Simulation summary

1. KLuCuS3 (space group Cmcm, No. 63): r²SCAN calculated Eg 0.00 eV
2. monoclinic Bi4Ti3O12: r2SCAN shifted to the HSE06 gap n (λ = 589 nm, E nearly ⊥ ab) 2.43, refractive index for 589 nm light polarised at an angle of 5° to the a-axis 2.45, index of refraction along b at a wavelength of 589 nm 2.50 [experimental value: Bi4Ti3O12 (phase not stated): refractive index = 2.6725 (at 589 nm)]